First-principles data

tetragonal FeIr4ZnGa2 in P4/mmm, Ir_Ga^0 center (site 1 of 2), 32-atom cell by optPBE-vdW => DOS near E_F (about ±0.4 eV) 0.477 states/eV per atom, spin polarization near the Fermi level -5.37 %, net spin magnetization integrated over the cell 15.99 μB, largest local spin magnetic moment μ_spin 3.095 μB
Ba2Sr7 in P-3m1, (10-10) surface, 11.6 Å film by MACE-MPA-0 (machine-learned potential) => surface energy per unit area 0.30 J/m²
Sc2Ni6Si, (100) film, about 8 Å thick (on the ordered crystal's own axes), with Co for the outermost Ni by HSE06 hybrid DFT => DOS near E_F (about ±0.2 eV) 0.308 states/eV per atom, spin polarization near the Fermi level 18.01 %, largest local spin magnetic moment μ_spin 1.896 μB
hexagonal CeNi2Al3 in P6/mmm, Lu_Ce center, 1 in 6 by DFT (PBEsol) => substitution energy -0.10 eV
Au2AgZn4 in R-3m by DFT (PBEsol) => bulk modulus B 112 GPa
MgZn3O4 in Cmcm, (100) surface, 7.8 Å film by HSE12s (remark: doubtful: it includes the strain energy of another functional's geometry) => surface energy per unit area 3.34 J/m²
hexagonal V3InC2 in P6_3/mmc by DFT-LDA => DOS near E_F (about ±0.4 eV) 0.655 states/eV per atom
orthorhombic cesium iodate(100) in Pmn2_1, 13.1 Å film by HSE06 hybrid DFT => EA 2.06 eV
orthorhombic SrInGaO4 in Imma by MACE-MPA-0 (machine-learned potential) => polycrystalline transverse sound velocity 2.481 km/s, Debye temperature derived from elastic moduli 342.2 K
orthorhombic W2GeSi3(010) in Immm, 11.9 Å film by HSE06 hybrid DFT (remark: doubtful: it includes the strain energy of another functional's geometry) => surface energy per unit area 2.52 J/m²
rock-salt chromium mononitride, Ge_Cr center, 1 in 16 by r²SCAN+rVV10 (remark: not the ground state) => DOS near E_F (about ±0.4 eV) 0.178 states/eV per atom, spin polarization near the Fermi level 35.59 %, net spin magnetization integrated over the cell 44.41 μB, largest local spin magnetic moment μ_spin 2.661 μB
tetragonal HfZrN2O(100) in I4mm, 6.0 Å film by HSE06 hybrid DFT => surface energy per unit area 1.19 J/m²